DFT results

(010)-oriented Si2GeC surface (space group Cm, monoclinic), 6.9 Å film | optB88-vdW (remark: doubtful: it includes the strain energy of another functional's geometry) | surface energy γ 0.82 J m⁻²
(010)-oriented monoclinic NaOH surface, 11.8 Å film | r2SCAN | surface energy γ 0.51 J m⁻²
B2AlN3 (space group I-4m2), (100) surface, 4.1 Å film | PBE | surface energy γ 2.34 J m⁻²
PtNiGe2 (space group P21/m), (010) surface, 7.2 Å film | MACE-MPA-0 (machine-learned potential) | surface energy γ 1.11 J m⁻²
(10-10)-oriented NaSrAs surface (space group P-62m, hexagonal), 13.5 Å film | WC (remark: doubtful: it includes the strain energy of another functional's geometry) | surface energy γ 0.79 J m⁻²
(11-20)-oriented TiSiC2 surface (space group R3m, rhombohedral), 4.8 Å film | PBE (remark: doubtful: it includes the strain energy of another functional's geometry) | surface energy γ 2.18 J m⁻²
Pb2Sn4Se3Te3 (space group P2/m), (110) surface, 11.3 Å film | PBE (remark: doubtful: it includes the strain energy of another functional's geometry) | surface energy γ 0.29 J m⁻²
(101)-oriented PdSi surface (space group P4/nmm, tetragonal), 11.3 Å film | LDA (remark: doubtful: it includes the strain energy of another functional's geometry) | surface energy γ 1.70 J m⁻²
(10-10)-oriented h-MgO surface, 15.2 Å film | PBE | surface energy γ 1.07 J m⁻² [measured: MgO (Fm-3m): mean surface energy = 1.2 J/m² (298 K)]
(10-10)-oriented wurtzite InN surface (space group P63mc, hexagonal), 15.5 Å film | rSCAN (remark: doubtful: it includes the strain energy of another functional's geometry) | surface energy γ 1.39 J m⁻²
(010)-oriented Ir3Rh surface (space group C2/m, monoclinic), 4.1 Å film | r2SCAN (remark: doubtful: it includes the strain energy of another functional's geometry) | surface energy γ 2.99 J m⁻²
(10-11)-oriented hcp Rh surface (space group P63/mmc, hexagonal), 6.2 Å film | SevenNet-0 (machine-learned potential) | surface energy γ 1.79 J m⁻²
(100)-oriented ZrTiSi2 surface (space group Pmn21, orthorhombic), 3.7 Å film | PET-MAD-S 1.6 (machine-learned potential) | surface energy γ 1.93 J m⁻²
ThS (space group Fm-3m), (110) surface, 10.0 Å film | PBEsol | surface energy γ 1.45 J m⁻²
(100)-oriented Ga6P5As surface (space group C2, monoclinic), 11.8 Å film | MACE-MPA-0 (machine-learned potential) | surface energy γ 0.74 J m⁻²
(11-20)-oriented NaHFCl surface (space group R3m, rhombohedral), 4.1 Å film | PBE | surface energy γ 0.08 J m⁻²